Q: What does r2SCAN give for K8Li31Al8O32 (P1, No. 1) (remark: the magnetic order is undecided)?
A: The net magnetic moment is 0.01 μB per atom.

Q: What does r2SCANh give for Ag16SnSi7S24 (P1)?
A: The net magnetic moment is 0.00 μB per atom.